Simulation summary

Compound	Space group	Case	Method	Remark	Result	experimental value
Sr₅Se₄Te	Immm	-	GGA-PBEsol	doubtful	electron effective mass 0.37 m_e	-
ZnCoHf₂Ge₂	P3m1	-	HISS+SOC	-	density of states within about 0.2 eV of the Fermi level 0.406 states/eV per atom	-
Sr2K2AsPO8	Amm2	-	GGA-PBEsol	doubtful	hole mass (harmonic mean over directions) 5.187 m_e	-
CuRhMo₂	Pmmm	-	GGA-PBEsol	-	density of states within about 0.2 eV of the Fermi level 0.691 states/eV per atom; mean Fermi velocity 4.381 10⁵ m/s; shear modulus (Hill average) 107.4 GPa; Young's modulus (Hill average) 283.2 GPa; Poisson's ratio (Hill average) 0.319; longitudinal speed of sound in a polycrystal 6.128 km/s	-
LiAu2Si	Fm-3m	-	GGA-PBEsol	-	bulk modulus 111 GPa	-
zinc-blende CdTe	F-43m	+3% uniaxial strain along [001], other dimensions held	RS-DDH	-	theoretical band gap 1.13 eV	unstrained CdTe (cubic, F-43m): band gap 1.45 eV
ZrSn2N4	R3m	-	r²SCAN	-	density 6.812 g/cm³; mean distance to the nearest neighbour 2.117 Å; lattice constant a 6.427 Å; lattice constant c 15.73 Å; mean distance from the Sn site to its first shell of neighbours 2.182 Å	-
ZnAg₂Sr	R3m	-	r²SCAN	-	lattice constant a 4.581 Å; lattice constant c 16.09 Å; density 6.281 g/cm³; mean distance to the nearest neighbour 2.822 Å	-